Task: estimate the HSE06@PBE result for the (001) surface of CsBSe3 (space group P21/c) (12.2 Å film).
Answer: electron affinity χ 2.6 eV

Q: What does DFT (PBE) give for lithium replacing magnesium (LiMg) (site 2 of 3) in trigonal ordered Mg0.5Cd0.5 (space group P3m1, #156) (16.7% Li)?
A: The a is 3.242 Å, the cell parameter along the c axis is 14.54 Å, the mean distance between the dopant and its 12 nearest neighbours is 3.110 Å and the ΔV_atom/V_atom is -1.440 %.

Q: What does PET-MAD-S 1.6 (machine-learned potential) give for orthorhombic Cu6AlSn (space group Pmm2, #25)?
A: The formation energy per atom is -0.1 eV atom⁻¹.

Q: What does HSE06@PBE give for a sheet of InGaSe2 (space group P3m1) (1 layer)?
A: The computed electronic band gap is 2.4 eV.